First-principles data

With PBEsol, we obtain for orthorhombic Sr3SnO4 (Amm2, #38) a volume of 16.7 Å³/atom.